Simulation summary

Compound; Symmetry; System; Functional; Remark; Result
c-silicon; -; H(Si); DFT (r2SCAN); -; "nearest-neighbor H-Si distance (charge state +1) 1.47 angstrom; off-center distance of the H dopant, charge state +1 0.99 angstrom; nearest-neighbor H-Si distance (charge state 0) 1.49 angstrom; off-center distance of the H dopant, charge state 0 0.98 angstrom; nearest-neighbor H-Si distance (charge state -1) 1.60 angstrom; off-center distance of the H dopant, charge state -1 1.11 angstrom"
gaseous tris(acetylacetonato)cobalt (Co(acac)3); -; Co atom (bonded to 6 O), isolated-molecule calculation; r²SCAN ΔSCF on r²SCAN+rVV10 geometries; "functionals disagree widely; less sure for a transition metal in a compound"; "core-level Co 2p3/2 binding-energy shift (relative to Co bonded to 7 C in gaseous CoCp(CO)2) 0.15 eV; initial-state part of the Co 2p3/2 shift (relative to Co bonded to 7 C in gaseous CoCp(CO)2) 0.25 eV; final-state (screening) part of the Co 2p3/2 shift (relative to Co bonded to 7 C in gaseous CoCp(CO)2) -0.10 eV"
gas-phase reaction Si(iPr)4 → SiH(iPr)3 + propene; -; -; transition-state theory on PBE0-D3(BJ); not checked against measurements; "log10 of the first-order rate coefficient at the high-pressure limit, in s⁻¹, at 200 °C -25.6; log10 of the first-order rate coefficient at the high-pressure limit, in s⁻¹, at 300 °C -18.7; log10 of the first-order rate coefficient at the high-pressure limit, in s⁻¹, at 400 °C -13.8"
Br-substituted rutile TiO2(110) (initially bare, 0.9 O/nm² replaced, 2 Br per O); -; lateral cell area of 1.15 nm²; r²SCAN+rVV10; "a rebuilt layer, which a real surface needn't reach; sensitive to the slab's thickness"; "mean net atomic charge (Bader) before modification, surface Ti that gains 1 added Br neighbours 2.33 e; avg. Bader partial charge, surface Ti carrying 1 added Br, after modification 2.29 e; ⟨d(Ti–O)⟩ of the intact back bonds before modification for surface Ti bonded to 1 of the added Br atoms 1.991 angstrom; mean interatomic distance along intact Ti–O back bonds in the modified surface, for surface Ti binding 1 added Br 1.953 angstrom"
Sc-Au compound ScAu2; I4/mmm; -; PBEsol + Boltzmann transport with electron-phonon scattering; the same calculation in r2SCAN missed its lab check on Hall coefficients for a constant mean free path; "ordinary RH at 295 K (H ∥ a, low-field limit, negative if electron-like) -1.62 ×10⁻¹⁰ m³/C; ordinary part of the weak-field Hall coefficient at 295 K for H//c (RH < 0 if electron-like) 2.77 ×10⁻¹⁰ m³/C; low-field ordinary Hall constant at 295 K, averaged over field directions (positive if hole-like) -0.156 ×10⁻¹⁰ m³/C"
clean Mo(110); -; "MoO2Cl2 adsorbed on a full inhibitor layer of aniline (bound by aniline → C6H6N* + ½ H2; 2.6 per nm²), less one molecule per cell,, cell footprint 1.54 nm², gas pressure set to 10 Pa"; transition-state theory on rev-vdW-DF2//r²SCAN+rVV10; "not checked against measurements; with estimated vibrations"; log₁₀ of the equilibrium fractional surface coverage of the undissociated molecule at 400 °C, reactions excluded 0.0
(0001) surface of β-Si3N4 covered by 6.0 NH2 and 6.0 NH per nm²; -; "reaction N-H* + Si2Cl6 → N-Si(SiCl3)Cl2* + HCl (first ligand exchange; SiCl3 = trichlorosilyl), 1.50 nm² slab cell"; HSE06-D3(BJ)//r²SCAN+rVV10; "not checked against measurements; other bonds change too"; "energy of the separated products relative to the separated reactants -0.55 eV; energy of the adsorbed products relative to the separated reactants, before desorption -1.52 eV; energy needed to release the adsorbed product into the gas phase 0.96 eV"
solid C2H4Cl6Si2 (SMILES Cl[Si](Cl)(Cl)CC[Si](Cl)(Cl)Cl); -; crystalline molecular solid, P21/c symmetry, primitive-cell Z = 2; rev-vdW-DF2; "this method missed its lab check on differences between like compounds; melting and decomposition are ignored; this functional's sublimation energies depend on the pseudopotentials"; "log10 VP (Pa, 0 °C) -0.6; log10 VP (Pa, 25 °C) 0.8; log10 VP (Pa, 50 °C) 2.0; log10 VP (Pa, 100 °C) 3.8; T_sub(P_vap = 1 Torr) 327 K"
the reaction cyclo[C(C(C)(CH))CHCHCCHCH]* → CHCHC(C(C)(CH))CHCHC* on Ru(10-11); -; -; r²SCAN+rVV10//rev-vdW-DF2; not checked against measurements; surface reaction energy ΔE, each adsorbate in its own cell -0.50 eV
aqueous Ge-Si scission with OH⁻ as the etching species (GeH(GeH3)(SiH3)-SiH3 cluster for SiGe); -; direct mechanism with no adduct intermediate, 3 additional explicit waters, etchant concentration 1 mol/L; r²SCAN-D4/SMD//B3LYP-D4; "this method missed its lab check; the change with temperature is unreliable; ωB97M-V's barriers for Ge and SiGe are far above those from measured etch rates"; log10 of the Eyring rate constant per bond (s⁻¹) at 80 °C and 1 M etchant -8.3
TaCl5 adsorbed on bare C54-TiSi2(001); -; coverage 0.64 per nm², intact; r²SCAN+rVV10; "the thin slab distorts; the surface is metastable, as it has a lower form; at best metastable, as a reacted form is lower in r2SCAN+rVV10"; "shortest adsorbate–surface Ta–Ti distance 3.13 angstrom; shortest adsorbate–surface Cl–Ti distance 2.38 angstrom; shortest adsorbate–surface Ta–Si distance 2.55 angstrom; largest Δd(Ta-Cl) on adsorption 0.340 angstrom"
gas-phase dissociative ionization e⁻ + RuCp(SiH3)(CO) → Ru(SiH3)(CO)⁺ (rearranged) + Cp + 2 e⁻; -; -; ωB97M-V//ωB97X-D3(BJ); not checked against measurements; thermochemical threshold at 0 K 11.33 eV
hydroxylated m-HfO2(-111), OH_t = 2.3 nm⁻² and OH_br = 2.3 nm⁻² (t = terminal, br = bridging); -; reaction O-H* + SiCl4 → O-SiCl3* + HCl (first ligand exchange), 1.31 nm² slab cell; RPBE//r²SCAN+rVV10; "r2SCAN+rVV10 missed its lab check on barriers; a higher saddle may lie on the way; no saddle was found"; forward barrier from the beginning of the reaction path 0.81 eV
aqueous [Ru(C6H5O3)(H2O)4]²⁺; -; "octahedral, doublet, ligand bound by 1 carbonyl O and 1 phenolic O; ligand, in any protonation state: maltolate"; ωB97M-V/SMD//B3LYP-D4 with no outer waters; -; "IAO charge on Ru 1.36 e; intrinsic atomic orbital charge on the maltolate ligand -0.23 e; mean q_IAO per H₂O ligand 0.22 e; max q_IAO(H) 0.452 e; Ru atomic spin density 0.84"
a-MoO3 with 4.1 OH/nm² (Mo native oxide model); -; reaction O-H* + SiMe3(NMe2) → O-SiMe3* + HNMe2 (SiMe3(NMe2) = (dimethylamino)trimethylsilane), cell footprint 1.46 nm², gas pressure set to 10 Pa; transition-state theory on r²SCAN+rVV10; "this method missed its lab check on sticking probabilities; a lower, reacted state exists; from a constrained structure, not a true saddle; one patch of a glass that a learned potential made; with estimated vibrations"; log10 of the reaction probability per surface collision at 250 °C -2.5
a-GaZnO (Ga:Zn = 2:1); -; "O atom (bonded to 1 Ga and 2 Zn; 3.12 Å from the defect) at interstitial H (charge +1; as a hydroxyl; nearest metals Ga at 2.4 Å, Zn at 2.5 Å, Zn at 2.5 Å, Ga at 2.7 Å and Ga at 2.8 Å)"; DFT (r2SCAN); "not checked against measurements; a learned potential made the glass; without the cell's charged background, about 0.2 eV higher per unit of positive charge; with the core hole its sign may differ"; "initial-state O 1s binding energy relative to the average for oxygen in the defect-free film -0.35 eV; initial-state ΔBE(O 1s) vs. the same atom without the defect 0.09 eV"